DFT results

| crystal | symmetry | functional | reflectance (450 nm) [%] | reflectance (550 nm) [%] | reflectance (633 nm) [%] | reflectance (650 nm) [%] |
|---|---|---|---|---|---|---|
| Sc3InCN | P-3m1 | r²SCAN | 34 | 45 | 53 | 53 |